DFT results

Mn₃Al₃SiGe₂ (space group Aem2) was studied in r2SCAN, where its conduction-band effective mass equals 1.02 mₑ.
Within PBEsol, HfAlNbN₃ (space group P3̄m1) (P3̄m1 ordering, 0% unlike pairs) is found to have a cell volume per atom of 10 Å³ per atom.